First-principles data

Crystal, Symmetry, Case, measured, Theory, Remark, Result
ZrTiS4, P4/nbm, -, -, PBE, doubtful: the gap is so narrow that the bands may be inverted, directional harmonic mean hole mass ⟨1/mh*⟩⁻¹ 1.223 m0
ScGaAl2N4, P4mm, -, -, PBEsol, -, directional harmonic mean hole mass ⟨1/mh*⟩⁻¹ 0.307 m0
K4CdP2, R-3m, -0.8% [11-20] uniaxial strain, -, r2SCAN, doubtful, directional harmonic mean hole mass ⟨1/mh*⟩⁻¹ 2.383 m0
MgZnGa4O8, F-43m, -, -, PBE, -, directional harmonic mean hole mass ⟨1/mh*⟩⁻¹ 2.369 m0
CaCdCl4, P2/m, -, -, PBE+D3(BJ), doubtful, directional harmonic mean hole mass ⟨1/mh*⟩⁻¹ 1.456 m0
wurtzite gallium mononitride, P6_3mc, "uniaxially strained by +1% along [11-20], zero transverse strain", "unstrained GaN (hexagonal, P63mc): hole mass = 0.6 m_e (298 K)", PBE, -, directional harmonic mean hole mass ⟨1/mh*⟩⁻¹ 0.372 m0; strain energy per atom 1.109 meV atom⁻¹; uniaxial tensile stress (negative in compression) 3.159 GPa
GeSi2N4, P21/m, +0.5% biaxial strain in the (010) plane, -, GFN1-xTB (tight binding), -, "directional harmonic mean hole mass ⟨1/mh*⟩⁻¹ 2.099 m0; strain energy per atom 0.657 meV atom⁻¹; average in-plane normal stress (+ tensile, − compressive) 1.761 GPa"
SrPbTi2O6, I-42m, -, -, PBE+U, doubtful, directional harmonic mean hole mass ⟨1/mh*⟩⁻¹ 1.983 m0
YLuO3, P3m1, +1.5% biaxial strain parallel to (0001), -, PBE, -, "directional harmonic mean hole mass ⟨1/mh*⟩⁻¹ 0.894 m0; strain energy per atom 5.067 meV atom⁻¹; average in-plane normal stress (+ tensile, − compressive) 4.046 GPa"
Sc3Ga2AlN6, P3m1, -1.5% biaxial strain parallel to (0001), -, PBE, doubtful, directional harmonic mean hole mass ⟨1/mh*⟩⁻¹ 0.715 m0
Na2MgSe2, Ibam, +2.4% [001] uniaxial strain, -, PBEsol, doubtful, directional harmonic mean hole mass ⟨1/mh*⟩⁻¹ 0.564 m0
B3 aluminium antimonide, -, -0.5% [111] uniaxial strain, unstrained AlSb (F-43m): hole mass = 0.4 m_e (mean value), PBE+D3, -, directional harmonic mean hole mass ⟨1/mh*⟩⁻¹ 0.177 m0